compound, space group, case, functional, remark, C_Q(⁹¹Zr) [MHz]
monoclinic ZrO2, P21/c, "Ti on Zr's site, charge -2, spin 1, about C1 symmetry, nucleus: Zr with 7 O at 1.98 to 2.32 Å, 3.93 Å from the atom with the most spin", PBEsol on HSE06 geometries, not checked against measurements, -32.9